Calculated properties

According to AM05, BaLaZn₄ in P6/mmm, no. 191 has a min. optical phonon freq. at Γ (imag. as negative) of 59.61 1/cm.

At the GGA-PBEsol level, K2BaSnI6 in R3 shows a bulk modulus B of 14 GPa.

At the r²SCAN level, Sr₂PtCu₃ in R3̄m, no. 166 shows a ρ_ph(300 K) in the ab plane of 68.18 μΩ-cm, a phonon resistivity ρ_ph parallel to c at T = 300 K of 34.95 μΩ-cm, a λ_e-ph of 0.431 and an electron mean free path λ (300 K) of 5.053 nm.

According to HSE, K2ZnZrS4 in P2/m has a computed lowest direct bandgap of 1.781 eV.

According to r²SCAN, Rb₂CaMgAs₂ in P4̄m2, no. 115 has a crystallographic density D_x of 3.358 g/cm³, a ⟨d_NN⟩ of 3.112 Å, a unit-cell parameter a of 4.862 Å, a lattice constant c of 8.059 Å and an average Rb-site bond length (14 nearest neighbors) of 3.893 Å.

At the HSE level, NbRu3 in P63/mmc shows a min. optical phonon freq. at Γ (imag. as negative) of -56.27 1/cm.

At the TASK level, Sr₃BN₃ in P4/mmm, no. 123 shows a computed lowest direct bandgap of 1.989 eV.

According to PET-OMat-S (machine-learned potential), Ba2CrSbO6 in Fm-3m (+0.75% biaxial strain in the (111) plane) has a strain energy of 1.430 meV/atom and a mean in-plane stress (negative in compression) of 2.214 GPa.